Computed values

[PBE+D3] w-AlN(11-20) slab, 6.3 Å slab (remark: doubtful: it includes the strain energy of another functional's geometry): specific surface energy = 2.7 J/m2
[PET-OMat-S (machine-learned potential)] orthorhombic ordered W0.5Mo0.5(001) slab (space group Imma, no. 74), 18.0 Å slab: specific surface energy = 3.0 J/m2
[WC] orthorhombic TaMo2(100) slab (space group Fmmm, no. 69), 9.5 Å slab (remark: doubtful: it includes the strain energy of another functional's geometry): specific surface energy = 3.6 J/m2
[MACE-MPA-0 (machine-learned potential)] monoclinic RuCoSi2(001) slab (space group P21, no. 4), 13.7 Å slab: specific surface energy = 2.0 J/m2
[GGA-PBE] monoclinic NbP2(100) slab (space group C2/m, no. 12), 11.6 Å slab (remark: doubtful: it includes the strain energy of another functional's geometry): specific surface energy = 2.2 J/m2
[PBE+D3] Si2CN4 (space group Aea2), (100) surface, 11.1 Å film (remark: doubtful: it includes the strain energy of another functional's geometry): specific surface energy = 1.3 J/m2
[MACE-MPA-0 (machine-learned potential)] orthorhombic ZrP2(010) slab (space group Pnma, no. 62), 5.2 Å slab: specific surface energy = 1.3 J/m2
[PET-OMat-S+D3(BJ) (machine-learned potential)] delta-ZnCl2(100) slab, 12.8 Å slab: specific surface energy = 0.4 J/m2
[PET-OMat-S (machine-learned potential)] monoclinic ordered TiSi0.5Ge1.5(100) slab (space group C2, no. 5), 4.3 Å slab: specific surface energy = 1.1 J/m2
[PW91] face-centered cubic Pb(001) slab, 9.8 Å slab (remark: doubtful: it includes the strain energy of another functional's geometry): specific surface energy = 0.3 J/m2 [expt.: Pb (fcc, Fm-3m): mean surface energy 0.61 J/m² (value for 0 K)]
[PET-OMAD-S (machine-learned potential)] rhombohedral ordered Ga0.75Al0.25As(11-20) slab (space group R3m, no. 160), 4.0 Å slab: specific surface energy = 0.6 J/m2
[PW91] orthorhombic ordered Hf0.5Ti0.5Si(010) slab (space group Pmc21, no. 26), 10.2 Å slab (remark: doubtful: it includes the strain energy of another functional's geometry): specific surface energy = 2.4 J/m2
[GGA-PBE] rock-salt NaCl(110) slab, 15.8 Å slab (remark: doubtful: it includes the strain energy of another functional's geometry): specific surface energy = 0.3 J/m2 [expt.: NaCl (Fm-3m): surface energy 0.3 J/m² (in air, splitting)]
[r²SCAN] monoclinic ordered Mg0.4Cd0.4Hg0.2Te0.2Se0.8(100) slab (space group C2, no. 5), 14.5 Å slab (remark: doubtful: the cells may differ in a second way, such as a distortion that only some of them made, so their differences needn't come from the stated change): specific surface energy = 0.7 J/m2
[GGA-PBE] tetragonal Ti2Cd(110) slab (space group I4/mmm, no. 139), 6.1 Å slab: specific surface energy = 1.6 J/m2
[r²SCAN] orthorhombic CoNiGeSi(110) slab (space group Pmm2, no. 25), 8.9 Å slab: specific surface energy = 1.1 J/m2
[GGA-PBEsol] trigonal SrGe2(11-20) slab, 8.2 Å slab: specific surface energy = 0.7 J/m2
[PET-MAD-S 1.6 (machine-learned potential)] silver subfluoride (Ag2F), (11-20)-oriented surface, 7.4 Å slab: specific surface energy = 0.8 J/m2
[PET-OMat-S+D3(BJ) (machine-learned potential)] HfSi2C3 (space group Cmc21), (110) surface, 5.0 Å film: specific surface energy = 2.3 J/m2
[GGA-PBEsol] chalcopyrite CuInSe2 (space group I-42d), (110) surface, 6.1 Å film: specific surface energy = 0.4 J/m2
[GGA-PBE] Ta2Nb3WC6 (space group C2/m), (100) surface, 4.7 Å film (remark: doubtful: it includes the strain energy of another functional's geometry): specific surface energy = 3.2 J/m2
[GGA-PBE] rhombohedral ordered InP0.6As0.2Sb0.2(11-20) slab (space group R3m, no. 160), 6.5 Å slab: specific surface energy = 0.5 J/m2
[GGA-PBEsol] monoclinic ordered Ge0.5Si0.5O2(001) slab (space group P21/c, no. 14), 9.4 Å slab: specific surface energy = 1.8 J/m2
[PET-OMat-S (machine-learned potential)] Cr3S4-type Co3Se4(001) slab, 16.1 Å slab: specific surface energy = 1.0 J/m2
[PBEsol+D3(BJ)] rhombohedral K4ZnAs2(11-20) slab (space group R-3m, no. 166), 14.2 Å slab (remark: doubtful: it includes the strain energy of another functional's geometry): specific surface energy = 0.5 J/m2
[r²SCAN] monoclinic CoPdSi2(001) slab (space group P21, no. 4), 13.8 Å slab (remark: doubtful: it includes the strain energy of another functional's geometry): specific surface energy = 1.2 J/m2
[LDA] rock-salt ZrC(001) slab (space group Fm-3m, no. 225), 9.4 Å slab (remark: doubtful: it includes the strain energy of another functional's geometry): specific surface energy = 2.0 J/m2 [expt.: ZrC (Fm-3m): mean surface energy 0.9 J/m²]
[rigid-ion Morse (force field)] monoclinic ordered Zr0.5Ti0.5O2(100) slab (space group C2/m, no. 12), 5.1 Å slab: specific surface energy = 1.6 J/m2
[GGA-PBE] SnSi3C4 (space group P3m1), (11-20) surface, 4.8 Å film: specific surface energy = 2.2 J/m2
[GGA-PBEsol] tetragonal TaVC2(110) slab (space group P4/mmm, no. 123), 6.5 Å slab (remark: doubtful: it includes the strain energy of another functional's geometry): specific surface energy = 1.8 J/m2
[LDA] zinc-blende InN(110) slab, 8.9 Å slab (remark: doubtful: it includes the strain energy of another functional's geometry): specific surface energy = 1.6 J/m2
[LDA] monoclinic FeCo2Pt(010) slab (space group C2/m, no. 12), 5.2 Å slab: specific surface energy = 2.8 J/m2